Computed values

| compound | system | method | remark | E$_{des}$ [eV] |
|---|---|---|---|---|
| otherwise H-covered diamond(001)-2×1 | reaction SiH3* → SiH3(g) (desorption of a radical) at a surface C atom, a neighbouring C bears H, 1.01 nm² cell | RPBE//r²SCAN+rVV10 | not checked against measurements | 2.79 |
| otherwise clean GaP(110) surface | reaction H* → H(g) (desorption of a radical) at a surface Ga atom, with a bare neighbouring P atom, 1.25 nm² surface cell | r²SCAN+rVV10 | not checked against measurements | 1.57 |
| otherwise clean AlAs(110) surface | reaction Al(CH3)2* → AlCH3* + CH3(g) (desorption of a radical) at a surface As atom, 1.36 nm² supercell | HSE06-D3(BJ)//r²SCAN+rVV10 | not checked against measurements | 3.09 |
| otherwise H-covered 2×1 surface of 3C-SiC(001) | reaction Cl* → Cl(g) (desorption of a radical) at a surface Si atom, co-adsorbed H on an adjacent Si, slab supercell with 1.52 nm² surface area per side | ωB97M-V//r²SCAN+rVV10 | not checked against measurements | 4.72 |